First-principles data

According to HISS, Ag5Y [F-43m] has a DOS within ~0.4 eV of EF of 0.430 states/eV per atom. According to rVV10, W3TaSe5Te3 [P3m1] has a DOS within ~0.4 eV of EF of 0.291 states/eV per atom. According to HSE, a neutral Sc-site vacancy (next to 2 S and 2 Zn) in ZnSc4S2 [Cmcm] (28-atom supercell) has a DOS within ~0.4 eV of EF of 0.479 states/eV per atom. At the HISS level, a Ga-for-Ge substitution in Cu3Ca2Ge [P6_3/mmc] (1 out of 6) shows a DOS within ~0.4 eV of EF of 0.309 states/eV per atom. At the r²SCAN level, BaVO2H [P4/mmm] shows a DOS within ~0.4 eV of EF of 0.266 states/eV per atom, a spin polarization P close to the Fermi level of 99.89 % and a maximum local spin moment of 1.581 Bohr magnetons. At the MGGAC level, Ni3PtSi5 [P3m1] shows a DOS within ~0.4 eV of EF of 0.275 states/eV per atom. At the GGA-PBEsol level, Co4MoTa [C2/m] (remark: doubtful: it relaxed to a cell whose proportions differ from the given one's by over 8%) shows a DOS within ~0.4 eV of EF of 1.459 states/eV per atom, a spin polarization P close to the Fermi level of -10.01 % and a maximum local spin moment of 0.532 Bohr magnetons. At the HSE level, a neutral As-site vacancy (site 2 of 2) in Sc4As3Se [Cmmm] (32-atom supercell) shows a DOS within ~0.4 eV of EF of 0.260 states/eV per atom. According to MVS, Al (aluminum) [P31m] (remark: doubtful) has a DOS within ~0.4 eV of EF of 0.413 states/eV per atom. At the r2SCAN-L level, Ti4HfC2N3 [R3m] shows a DOS within ~0.4 eV of EF of 0.347 states/eV per atom. At the OFR2 level, ZrV7C4S4 [P-3m1] (middle pair) shows a DOS within ~0.4 eV of EF of 0.678 states/eV per atom. According to GGA-PBEsol, an In-for-Sc substitution in ScTe2 [C2/m] (1 out of 10) has a DOS within ~0.4 eV of EF of 0.399 states/eV per atom. At the v2-sregTM level, Zr substituting for U in UFeC2 [P4/nmm] (1 in 8) shows a DOS within ~0.4 eV of EF of 0.969 states/eV per atom. At the GGA-PBEsol level, BiIn4Sb3 [I4mm] shows a DOS within ~0.4 eV of EF of 0.338 states/eV per atom and a mixing energy relative to InBi and InSb in the P4/nmm structure of 2.013 meV/atom. At the GAM level, Ni2SnSe3 [P-3m1] shows a DOS within ~0.4 eV of EF of 0.597 states/eV per atom. According to GGA-PBEsol, HfTi4Ge3 [I4/mcm] has a DOS within ~0.4 eV of EF of 0.870 states/eV per atom. At the r²SCAN level, neutral interstitial Sb in Ba4Sb3 [I-43d] (28-atom supercell) shows a DOS within ~0.4 eV of EF of 0.460 states/eV per atom. At the HSE level, CuRh5Sc2B2 [P4/mbm] shows a DOS within ~0.4 eV of EF of 0.346 states/eV per atom. At the N12 level, a Zr-for-Nb substitution in MoW4Nb2Ta [Pmmm] (1 out of 8) shows a DOS within ~0.4 eV of EF of 0.602 states/eV per atom. At the r²SCAN level, Hf2VS4Se2 [P-3m1] shows a DOS within ~0.4 eV of EF of 0.227 states/eV per atom, a spin polarization P close to the Fermi level of 78.83 % and a maximum local spin moment of 1.375 Bohr magnetons. According to HISS, Ni2TaTe3 [P2_1/m] has a DOS within ~0.4 eV of EF of 0.288 states/eV per atom. According to TM, a B-for-P substitution in ScSrP [P4/nmm] (1 out of 8) has a DOS within ~0.4 eV of EF of 0.801 states/eV per atom. At the HSEsol+SOC level, Ga3ZnZr2 [R-3m] shows a DOS within ~0.4 eV of EF of 0.382 states/eV per atom. According to GGA-PBEsol, a neutral Rh vacancy in Ba5RhAu2 [Pbam] (32-atom cell) has a DOS within ~0.4 eV of EF of 0.762 states/eV per atom.